CdMgGe2P4 (I-4), carriers: electrons | HSE06 | me* (HSE06, lightest direction) 0.34 m_0 | effective mass m* of electrons along the axis of largest mass from the HSE06 hybrid functional 0.38 m_0 | assured conduction-band density of states effective mass at the HSE06 level 0.45 m_0 | electron complexity factor (HSE06) 2.9 | assured Nv*K* for electrons (HSE06) 1.6 | min[E_CB2(k) − E_CB1(k)] for k near the CBM (HSE06) 0.04 eV
Ge6AsTe6Br3 (R3m), carriers: electrons | HSE06 | me* (HSE06, lightest direction) 0.56 m_0 | effective mass m* of electrons along the axis of largest mass from the HSE06 hybrid functional 0.56 m_0 | assured conduction-band density of states effective mass at the HSE06 level 0.72 m_0 | electron complexity factor (HSE06) 1.5 | assured Nv*K* for electrons (HSE06) 1.5 | min[E_CB2(k) − E_CB1(k)] for k near the CBM (HSE06) 0.02 eV